DFT results

PBEsol predicts that the Al3ZnMg3(10-11) surface (P63/m, No. 176) (7.7 Å slab) has a specific surface energy of 0.95 J/m^2. PBEsol predicts that the (100) surface of MgTiO3 (P-1) (10.0 Å film) has an EA of 2.09 eV. MGGAC gives Te substituting for I in Na4BrI3 (Pm-3m) (1 in 12) a net μ_spin per cell of 0.994 μB and a largest local spin magnetic moment μ_spin of 0.439 μB. r2SCAN gives a Cl_{S} center (3-fold site) in Cu5LaBa2S6 (C2/m, No. 12) (on 1 of 12 sublattice sites) a computed largest Eg near the Fermi energy of 1.018 eV and a computed HOMO-LUMO gap of 0.000 eV. r2SCAN+D3(BJ) predicts that Ca2OCl2 (P-3m1, No. 164) has a directionally averaged hole effective mass (harmonic mean) of 1.611 mₑ. HSE06+D3(BJ) predicts that In2Te5(I) (Cc) has a computed largest Eg near the Fermi energy of 1.378 eV and a computed HOMO-LUMO gap of 1.378 eV. PBEsol predicts that Cd substituting for Y in 2H-YCuO2 (P63/mmc) (1 in 8) has a net μ_spin per cell of 1 μB and a largest local spin magnetic moment μ_spin of 0.086 μB. HSE12s gives SnPtLi (F-43m, No. 216) a computed bandgap of 0.00 eV. SevenNet-l3i5 (machine-learned potential) predicts that Sr3CaSn2O8 (Amm2) has a maximum phonon frequency at Γ (simulation cell) of 749.7 cm^-1. HSE06 predicts that a neutral Vac_{Cr} center in GaCrTaC (P-6m2, No. 187) (32-atom simulation cell, with respect to the elemental phases) (remark: doubtful: it includes the strain energy of another functional's geometry) has a formation energy of 2.68 eV. r2SCAN predicts that the Pd5V2(001) surface (C2/c, No. 15) (10.5 Å slab) has a magnetic moment per atom of 0.56 μ_B/atom. LDA gives a neutral Vac_{Ge} center (site 1 of 4) in Cu2GeTe3 (copper germanium telluride) (P1, No. 1) (supercell of 24 atoms) a DOS near EF (about ±0.4 eV) of 0.452 states/eV per atom.